First-principles data

DFT-HSE06 predicts that threefold-coordinated oxygen vacancy adjacent to Sr in HfO2 at Δμ(O) = −2 eV (remark: Fermi level 2 eV below the conduction edge) has an energy of formation of 2.73 eV.